{"formula": "O vacancy defect near the Si(001)–nitrided SiO2 interface", "case": "at a depth of 4.0 Å in amorphous SiO2 from interface 1, 2-fold coordinated by Si", "xc": "r2SCAN", "remark": "one site in one model; one charge is only metastable; the same calculation in HSE06 missed its lab check", "Fermi energy relative to the Si VBM at which charge states +2 and +1 are equally stable [eV]": -0.25, "Fermi energy relative to the Si VBM at which charge states +2 and 0 are equally stable [eV]": -1.09, "Fermi energy relative to the Si VBM at which charge states +1 and 0 are equally stable [eV]": -1.93}
{"formula": "an O vacancy near the interface of Al-doped HfO2/SiO2 on Si(001)", "case": "0.5 Å into the amorphous SiO2 from interface 2, the first interface of SiO2 with HfO2", "xc": "HISS", "remark": "one site in one model; one charge is only metastable; includes a wider rearrangement of the stack; the same calculation in HSE06 missed its lab check", "Fermi energy relative to the Si VBM at which charge states +2 and 0 are equally stable [eV]": -0.20, "Fermi energy relative to the Si VBM at which charge states +1 and 0 are equally stable [eV]": -1.24}